Computed values

crystal; symmetry; system; method; typical d_NN(Zn–Zn) [Å]; typical d_NN(Zn→Al) [Å]; typical d_NN(Al–Al) [Å]
Al (aluminum); Fm-3m; randomly placed Zn atoms on Al sites, 25.0 per 100 lattice sites; PBEsol; 2.78; 2.77; 2.79